- InAl2P3 (P3m1): PBE0@PBE computed smallest direct gap 3.403 eV
- Mg2TiGeO6 (R3, No. 146): DFT (PBE) mean electron effective mass 1.26 m_e
- half-Heusler TaFeSb(110) surface, slab thickness = 6.2 Å: DFT (r2SCAN) mean distance to the nearest neighbour 2.484 Å, distance between the film's outermost nuclei 4.484 Å, shortest distance between two atoms 2.430 Å
- CdMgAl3GaO8 (R3m, No. 160): r2SCAN+D3(BJ) (remark: doubtful: it includes the strain energy of another functional's geometry) formation energy -2.76 eV/atom
- NbSSe (R3m, No. 160), two-dimensional structure, 1-layer slab: DFT (PBE) (remark: doubtful) work function 5.86 eV
- TiAl (P-6m2): DFT (PBEsol) lattice constant a 2.846 Å, lattice constant c 4.617 Å
- Ti2N2O (Cmc21), neutral N vacancy, 30-atom cell, from the pure elements: DFT (r2SCAN) (remark: doubtful: it includes the strain energy of another functional's geometry) formation energy 4.27 eV
- libethenite (HCu2PO5): RPBE (remark: doubtful: the cell isn't fully relaxed) largest spin moment on one atom 0.002 μB
- HgS (P63mc), (10-10) surface, 3.6 Å film: DFT-LDA (remark: doubtful: it includes the strain energy of another functional's geometry) surface energy 0.48 J/m2
- CaPd2As2, (100) thin film, around 9 Å in thickness, indices relative to the ordered structure's axes: DFT (PBEsol) (remark: doubtful) density of states within about 0.2 eV of the Fermi level 0.444 states/eV per atom
- SnSi7 (P-43m, No. 215): PET-OMAD-S (machine-learned potential) bulk modulus 80 GPa
- YGe3 (C2/c), Zr substituting for Y, 1 in 8: DFT (r2SCAN) substitution energy 0.48 eV